r²SCAN+rVV10 gives β-Si3N4(10-10) with surface densities of 4.5 nm⁻² NH2 and 4.5 nm⁻² NH, following replacement of 0.8 nm⁻² NH2 with Cl (cell area 1.32 nm²) (remark: from a provisional projection) a back-bond strength as mean ICOHP before modification, Si–N bonds that stay intact at surface Si bonding to 1 added Cl of -8.15 eV and an average Si-N back-bond ICOHP after surface modification (unbroken bonds, surface Si with 1 added Cl) of -8.34 eV.